First-principles data

Ga5Al3Te8 (P3m1); PET-MAD-S 1.6+D3(BJ) (machine-learned potential); lowest zone-centre optic mode frequency (negative when imaginary) 12.18 1/cm
LaYbTi2O6 (P4/mmm); MACE-MPA-0 (machine-learned potential); lowest zone-centre optic mode frequency (negative when imaginary) -121.2 1/cm
HfPtS4 (P2/m), -3.6% (100) biaxial strain; PBE+D3(BJ); lowest zone-centre optic mode frequency (negative when imaginary) -87.00 1/cm
Y2O2Te (I4/mmm), -1% (001) biaxial strain; PBEsol; lowest zone-centre optic mode frequency (negative when imaginary) 77.50 1/cm; ⟨ε∞⟩ 7.369; long-wavelength refractive index n∞ averaged over polarisation directions 2.715; double refraction (ne − no) -0.399
LiGaC (F-43m); PBEsol; lowest zone-centre optic mode frequency (negative when imaginary) 447.9 1/cm
K2PbPBr (Cmmm); PET-OMAD-S (machine-learned potential); lowest zone-centre optic mode frequency (negative when imaginary) 28.69 1/cm
AgO (P42/mmc), +0.8% (001) biaxial strain; PBEsol; lowest zone-centre optic mode frequency (negative when imaginary) 120.1 1/cm
GeSe, freestanding sheet, cell parameters taken from GeS; LDA; lowest zone-centre optic mode frequency (negative when imaginary) 67.77 1/cm
WS2 (P63/mmc), +3.6% biaxial strain in the (0001) plane; PET-OMat-S+D3(BJ) (machine-learned potential); lowest zone-centre optic mode frequency (negative when imaginary) 22.39 1/cm
Zr2CN (P4/mmm), -1.5% strain applied along the [001] axis; MACE-MPA-0 (machine-learned potential); lowest zone-centre optic mode frequency (negative when imaginary) 179.4 1/cm
CaTiO3 (P4mm), cell parameters taken from SrTiO3; r²SCAN; lowest zone-centre optic mode frequency (negative when imaginary) 57.91 1/cm; ⟨ε∞⟩ 5.136; long-wavelength refractive index n∞ averaged over polarisation directions 2.266; double refraction (ne − no) -0.074; vs measured: unstrained CaTiO3 (perovskite, Pnma): electronic permittivity 6.3, refractive index 2.38 (at 589 nm, single value), size of the birefringence 0.017 (at 589 nm)
tetragonal NaAlH4, -3% (001) biaxial strain; PBE; lowest zone-centre optic mode frequency (negative when imaginary) 109.7 1/cm; ⟨ε∞⟩ 3.288; long-wavelength refractive index n∞ averaged over polarisation directions 1.813; double refraction (ne − no) 0.055
LaYO3 (R3c); PBEsol; lowest zone-centre optic mode frequency (negative when imaginary) 122.1 1/cm
Ti3MoAl8 (Amm2); MACE-MPA-0 (machine-learned potential); lowest zone-centre optic mode frequency (negative when imaginary) 93.51 1/cm
HfZrO4 (P-4m2); r²SCAN; lowest zone-centre optic mode frequency (negative when imaginary) 81.99 1/cm
PbSiGe2 (P-4m2); PET-OMat-S (machine-learned potential); lowest zone-centre optic mode frequency (negative when imaginary) 50.73 1/cm
tetragonal ZrOS (P4/nmm); WC; lowest zone-centre optic mode frequency (negative when imaginary) 167.9 1/cm
Ni3Sb (Pm-3m); PBE; lowest zone-centre optic mode frequency (negative when imaginary) 140.1 1/cm
AlCl3 (C2/m), -0.75% biaxial strain in the (001) plane; PBE+D3(BJ); lowest zone-centre optic mode frequency (negative when imaginary) 116.3 1/cm; ⟨ε∞⟩ 3.127; long-wavelength refractive index n∞ averaged over polarisation directions 1.768; vs measured: unstrained AlCl3 (C2/m): refractive index 1.56 (at 589 nm)
Ag3FBr2 (P-3m1); RPBE; lowest zone-centre optic mode frequency (negative when imaginary) 26.50 1/cm
Na2WTlF6 (Fm-3m); PET-MAD-S 1.6 (machine-learned potential); lowest zone-centre optic mode frequency (negative when imaginary) -149.3 1/cm
Ge4SeTe3 (P4/mmm); MACE-MPA-0 (machine-learned potential); lowest zone-centre optic mode frequency (negative when imaginary) -99.14 1/cm
Sr2Ag5Zn5 (P6mm); PET-OMat-S (machine-learned potential); lowest zone-centre optic mode frequency (negative when imaginary) 56.40 1/cm
Ba2CaMoO6 (I4/m); PBE; lowest zone-centre optic mode frequency (negative when imaginary) 27.98 1/cm; ⟨ε∞⟩ 4.788; long-wavelength refractive index n∞ averaged over polarisation directions 2.188; double refraction (ne − no) 0.014
SnGe2SeTe2 (P3m1); PET-OMAD-S (machine-learned potential); lowest zone-centre optic mode frequency (negative when imaginary) 60.16 1/cm
In2GaSb3 (P3m1); PBE; lowest zone-centre optic mode frequency (negative when imaginary) 29.34 1/cm
Sb2Te2S (R3m); LDA; lowest zone-centre optic mode frequency (negative when imaginary) 53.96 1/cm
SiO2 (C2); PBE; lowest zone-centre optic mode frequency (negative when imaginary) 52.75 1/cm; ⟨ε∞⟩ 2.041; long-wavelength refractive index n∞ averaged over polarisation directions 1.429; vs measured: SiO2 (amorphous, fused silica): refractive index 1.55 (at 200 nm); SiO2 (α-quartz, P3121): electronic permittivity 2.4
Ti2MoCN2 (Imm2); PET-MAD-S 1.6 (machine-learned potential); lowest zone-centre optic mode frequency (negative when imaginary) 107.4 1/cm
WMoSe4 (P-6m2), +4.5% biaxial strain in the (0001) plane, other dimensions held; PBE+D3(BJ); lowest zone-centre optic mode frequency (negative when imaginary) 22.90 1/cm
rock-salt SrTe, under biaxial strain of +1.6% in the (001) plane, other dimensions fixed; MACE-MPA-0 (machine-learned potential); lowest zone-centre optic mode frequency (negative when imaginary) 96.53 1/cm
Al2SeS (P-6m2), cell parameters taken from Ga2SeS; PET-OMAD-S+D3(BJ) (machine-learned potential); lowest zone-centre optic mode frequency (negative when imaginary) 37.12 1/cm